{"compound": "a single Rh adatom on Pd(111)", "method": "PBEsol", "minimum adatom–Pd distance at the TS of the lowest-barrier hop [Å]": 2.41, "z_TS − z_top(clean) for the lowest-barrier hop [Å]": 1.77, "Bader charge at the saddle point of the lowest-barrier hop [e]": 0.13, "abs(μ_spin) on the adatom (Hirshfeld, easiest-hop saddle) [Bohr magnetons]": 1.22}
{"compound": "monoclinic ZrO2", "space_group": "P21/c", "system": "Ga on Zr's site next to N on O's site, charge +3, spin 1/2, on the O site with 3 Zr at a mean 2.09 Å, about C1 symmetry, nucleus: O with 1 Ga at 1.91 Å and 3 Zr at 2.21 to 2.29 Å, 2.72 Å from the atom with the most spin", "method": "r2SCAN on HSE06 geometries", "¹⁷O quadrupole coupling constant [MHz]": -2.13, "N↑ − N↓ in the atom's Voronoi cell [electrons]": 0.015}
{"compound": "Zr impurity at the hcp-Ru Σ13(31-40)[0001] STGB", "system": "solute coverage of one atom per 0.83 nm²", "method": "RPBE", "remark": "only its sign in r2SCAN was checked against measurements; the host has moments that may be an artifact", "solute-induced change in the work of separation per solute atom in the Rice-Wang model, lowest-energy site on either fracture surface (negative = embrittling) [eV]": -0.05}
{"compound": "gas-phase reaction HfCp2Cl2 + Si(NH2)4 → Hf(NH2)CpCl2 + Si(NH2)3(cyclo[CHCHCHCHCH])", "system": "second reactant: a molecular model of an amino group; surface modeled: silicon nitride", "method": "PBE0-D3(BJ)//ωB97X-D3(BJ)", "remark": "not checked against measurements", "ΔH_r(T = 298 K) [kJ/mol]": 113.5}
{"compound": "one scandium atom on an unsupported 1T-phase HfS2 monolayer with one sulfur vacancy on the upper side", "system": "relaxed adsorption geometry, approach from above", "method": "r2SCAN+rVV10", "remark": "this method missed its lab check", "height above the mid-plane of the sheet [Å]": 2.37}
{"compound": "exchange reaction NbH2F3(g) + AlH3(g) → NbH3F2(g) + AlH2F(g)", "method": "ωB97M-V//ωB97X-D3(BJ)", "Eckart tunneling coefficient of the highest-lying transition state at 100 °C": 1, "Eckart tunneling coefficient of the highest-lying transition state at 200 °C": 1, "Eckart tunneling coefficient of the highest-lying transition state at 300 °C": 1, "Eckart tunneling coefficient of the highest-lying transition state at 400 °C": 1}
{"compound": "cubic La2O3", "space_group": "Ia-3, no. 206", "system": "La-site Sb, Wyckoff 8a site, 6-fold coordinated by O, mean neighbour distance 2.45 Å", "method": "DD-RSH-CAM", "most positive stable charge state [e]": 2, "minimum stable charge state [e]": -2}
{"compound": "zinc-blende GaAs", "space_group": "F-43m, no. 216", "system": "Ga–S defect pair (Ga_As–S_As), charge +1, Cs symmetry, atom: the defect's S, with 4 Ga as neighbours", "method": "PBEsol at r2SCAN's lattice", "remark": "the ground state's spin is unsure", "highest single-atom vibrational wavenumber in a 64-site cell with one k-point and all other atoms frozen [cm^-1]": 248}